First-principles data

Calculations on CaMg(AsO4)F [C2/c] with DFT (r2SCAN) yield a main component Vzz of the EFG tensor at Ca of 4.82 ×10²¹ V/m², a Ca-site field-gradient asymmetry parameter of 0.27, an abs(CQ) for Ca of 4.75 MHz, a highest Ca NQR frequency of 1.01 MHz, a main component Vzz of the EFG tensor at Mg of -1.30 ×10²¹ V/m² and a Mg-site field-gradient asymmetry parameter of 0.61.

With DFT (r2SCAN), we obtain for monoclinic Ni3Pd2Pt3 [C2/m, #12] a computed E_gap of 0.00 eV.